Computed values

Hg4MgSTe4 (space group Imm2), -1% [001] uniaxial strain by N12 => lowest Γ-point phonon frequency excluding acoustic modes (imaginary reported as negative) 13.89 cm⁻¹
Ti2ZrSe3H3I3 (space group Cm) by PET-OMAD-S+D3(BJ) (machine-learned potential) => VRH shear modulus G 37.27 GPa, VRH-averaged elastic modulus E 91.07 GPa, max. Γ phonon freq. (computed cell) 1132 cm⁻¹, energy of mixing ΔE_mix (reference states: ZrSeHI and TiSeHI, both in space group R3m) 9.352 meV/atom, isotropic Poisson ratio (VRH) 0.222
Hg3AuCa (space group I4mm) by PET-OMat-S (machine-learned potential) => volume 26.0 A^3/atom
CaC2N2Se2 (space group C2/c) by r2SCAN meta-GGA => max. Γ phonon freq. (computed cell) 2072 cm⁻¹